{"formula": "bixbyite yttrium oxide", "case": "substitutional iron impurity at the yttrium site, charge +1, spin 2, on the Y site with 6 O at a mean 2.28 Å, about Ci symmetry", "xc": "DD-PBE0 on HSE06 geometries", "combined contribution of all iron atoms to the net spin magnetisation [electrons]": 3.79, "combined contribution of all oxygen atoms to the net spin magnetisation [electrons]": 0.19, "combined contribution of all yttrium atoms to the net spin magnetisation [electrons]": 0.02}
{"formula": "wurtzite gallium nitride", "sg": "P6₃mc", "case": "substitutional lead impurity at the gallium site, charge 0, spin 1/2, about C3v symmetry, nucleus: Ga with 4 N at 1.93 to 1.95 Å, 6.78 Å from the atom with the most spin, mean of 6 alike", "xc": "PBEsol on HSE06 geometries", "remark": "the isotropic part lacks core polarization", "⁶⁹Ga isotropic hyperfine coupling [MHz]": 12.4, "⁶⁹Ga anisotropic hyperfine parameter b (A∥ = a + 2b) [MHz]": 0.42}